When ZnH₂C₄O₄ (No. 15) is calculated with HSE06, the calculated smallest direct band-gap energy Eg,dir is 4.72 eV. We ran r2SCAN on the (130) Nb₄SiC₂ surface (No. 63) (remark: on (130), next to Nb) and found that its r2SCAN E_act for H₂O_ads dissociation is 0.42 eV, its r2SCAN energy of H₂O fragments coadsorbed on neighboring sites is -2.13 eV and its TS energy for H₂O bond scission calculated with the r2SCAN meta-GGA is -0.339 eV. When Hf4CN3 (R-3m) is calculated with r2SCAN, the calculated energy band gap is 0.0 eV. When Ca₆Ge₂O (No. 14) is calculated with QSGW with the vertex, the fundamental gap from vertex-corrected quasiparticle self-consistent GW is 1.05 eV and the minimum direct band gap from QSGW with vertex corrections is 1.32 eV.